Computed values

According to r²SCAN+U+rVV10, C$_{7}$H$_{11}$NNiO$_{8}$ (No. 2) has a total magnetic moment per atom of 0.1 Bohr magnetons per atom.
According to r2SCAN, K$_{2}$O$_{8}$S$_{2}$ (No. 2) has a single-crystal elastic constant C45 of -6.2 GPa, a single-crystal elastic constant C46 of -2.0 GPa and a single-crystal elastic constant C56 of 2.1 GPa.
At the r2SCAN level, AsGePt (No. 61) shows a nearest-neighbour Ge–As distance of 2.46 Å and a nearest-neighbour Pt–Ge distance of 2.46 Å.
According to r²SCAN+rVV10, Cl$_{11}$NRe$_{2}$S$_{2}$ (No. 15) has a hole mass 13° off the ab-plane normal of 21 m_e.
According to r2SCAN, Ge$_{2}$Ir$_{2}$La (No. 139) has an Im ε$_{inter}$ at ħω = 0.5 eV of 19, an Im ε$_{inter}$ at ħω = 0.75 eV of 21, an Im ε$_{inter}$ at ħω = 1 eV of 20, an Im ε$_{inter}$ at ħω = 1.25 eV of 18, an Im ε$_{inter}$ at ħω = 1.5 eV of 13 and an Im ε$_{inter}$ at ħω = 2 eV of 16.
At the r2SCAN level, Sc4MgAgAl2 (R-3m) shows a nearest-neighbour Sc–Ag distance of 2.89 Å, a nearest-neighbour Sc–Al distance of 2.92 Å and a nearest-neighbour Sc–Mg distance of 3.01 Å.
At the r2SCAN level, P$_{2}$S$_{3}$Sc$_{6}$Sn (No. 12) shows a single-crystal elastic constant C46 of -12.4 GPa.
According to r²SCAN+rVV10, AtBr$_{3}$Cs$_{4}$ (No. 65) has a calculated min. direct gap of 4.05 eV, a calculated electronic band gap E$_{g}$ with SOC included of 3.38 eV and a calculated min. direct gap (incl. SOC) of 3.38 eV.